First-principles data

We ran ωB97X-D3(BJ) on the gas-phase conversion of In(CH3O)Cl2 to In(CH3O)2Cl via protonolysis by CH3OH with release of HCl and found that its In–Cl interatomic distance for the bond that reacts in the first reactant is 2.30 angstrom, its In-Cl Mayer BO (reacting bond, reactant 1) is 1.03, its Hirshfeld partial charge on the In atom of the first reactant is 0.72 e, its r(H-O) for the reacting bond of reactant 2 is 0.96 angstrom and its Mayer bond index for the H-O bond that reacts in the second reactant is 0.98.
We ran r2SCAN+rVV10 on a single Mn adatom on a MoSe2 monolayer and found that its d(ad–Se), shortest, most stable site is 2.62 angstrom, its adsorption height at the most stable site, measured from the clean surface's topmost atom is 1.76 angstrom, its Bader charge at the most stable site is 0.67 e and its adatom spin moment magnitude (Hirshfeld) at the preferred adsorption site is 5.25 Bohr magnetons.
When the etch step (*O)3SiCl + HF(g) + H2O(g) → (*O)2SiClF + *OH + H2O(g) (HF breaking the Si-O back bond, with H2O as the proton's relay) on (101) face of low cristobalite (SiO2) bearing 4.9 Cl atoms per nm² (lateral cell size: 1.63 nm²) is calculated with RPBE//r2SCAN+rVV10 (remark: r2SCAN+rVV10 missed its lab check on barriers; a better way to the gas may need less), the max(E_later − E_earlier) over all pairs of states on the reaction pathway, desorption included is 1.33 eV.
We ran PBEsol + Landauer transport on Co at the Σ7(321)[-111] symmetric tilt GB in fcc Cu (taking the place of copper atoms, 1.05 solute atoms per square nanometre) (remark: the same calculation in r2SCAN missed its lab check on pure metals' clean boundaries; the solute hardly binds there; the solute's site lies off the boundary plane; the functionals differ widely on the added resistance; what a magnetic solute adds depends strongly on the functional; may not be converged) and found that its solute contribution to the specific grain boundary resistance is 0.102 fΩ m², its ASR (area-specific resistance) is 0.258 fΩ m², its 1 − T̄ (T̄ = mean electron transmission probability) is 22.8 % and its Landauer conductance per unit cross-sectional area is 0.8845 ×10¹⁵ S/m².
When antimony atoms randomly occupying rhodium lattice sites in rhodium in Fm-3m (N_defects/N_sites = 2.9/100) is calculated with r2SCAN on PBEsol geometries, the electronic density of states at the Fermi energy, N(EF) is 1.2 states/(eV atom).
When β-Si3N4(10-10) (4.5 NH2 nm⁻², 4.5 NH nm⁻²) covered with 6.0 nm⁻² of adsorbed HF (in-plane supercell area: 1.32 nm2) is calculated with HSE06//r2SCAN+rVV10, the vacuum level offset between the modified and unmodified surfaces (modified minus unmodified), referenced to the bulk-like region of the slab is 0.05 eV.
We ran HSE06 on N on O's site in amorphous Ga-Zn oxide (Ga:Zn = 2:1) (at an O site originally bonded to Ga at 1.83 Å, Ga at 1.84 Å, Zn at 2.02 Å, Fermi level at the conduction band minimum, against ½N2 and ½O2) (remark: a learned potential made the glass; not checked against measurements, and a related check on crystals missed; a single hole may be bound too weakly; one site in one model) and found that its formation energy in charge state 0 is 4.58 eV.
When the W adatom on the Si-terminated (101) surface of C11b WSi2 (bulk-truncated surface, most stable termination) is calculated with r2SCAN + transition-state theory with r2SCAN vibrations (remark: this method missed its lab check on pure metals' adatoms; uses lower magnetic states in which it wasn't relaxed; this ideal face wouldn't be stable in equilibrium), the log10 of the defect diffusion coefficient along [010] in cm²/s at 300 °C is -10.9.
We ran HSE06 on r2SCAN+rVV10 geometries on O-substituted 2H-MoS2 (P63/mmc, 6.25% of the S sublattice, 2.3×10²¹ dopants/cm³) (non-SOC calculation, bulk layered phase, ordered array of charge-neutral dopants, undoped lattice constants from r2SCAN+rVV10) (remark: not checked against measurements) and found that its conduction valley energy at K relative to the CB edge, undoped host is 0.003 eV and its Δ energy of the K conduction valley above the CBM, doped vs. undoped is -0.221 eV.
We ran PBEsol on r2SCAN+rVV10 geometries on a free-standing (111) film of 6 cation layers cut from polar orthorhombic (Pca21) HfO2 (polar axis c, with 1 × (OH⁻ added on the positive face and H⁺ added on the negative face), doped with 1 Si for Hf per 45 Å² cell, dopants in the outermost cation layer at the polarization's positive face) (remark: not checked against measurements; sensitive to the arrangement of H) and found that its change in vacuum-level discontinuity on dopant incorporation (surface with positive polarization charge minus surface with negative polarization charge) is -0.27 eV.
We ran r2SCAN with HSE06 band edges on Pt on Zr's site in HfZrO4 in P21 (an ordered alloy, in the growth that favours it most, with chemical potentials relative to the elements of 0 eV for Pt and -9.04 eV for Zr) (remark: not checked against measurements) and found that its formation energy (charge -3, Fermi level at VBM) is 11.93 eV, its formation energy (charge -4, Fermi level at VBM) is 15.40 eV and its E_form (EF at midgap) is 1.51 eV.
When the reactant complex of the gas-phase silylation Hf(N(CH3)2)4 + SiH2Cl2 → Hf(N(CH3)2)3(SiHCl2) + HN(CH3)2 (calculated as a singlet) is calculated with ωB97M-V//ωB97X-D3(BJ) (remark: not checked against measurements), the H − H(separated reactants) at 298 K is -56.3 kJ/mol.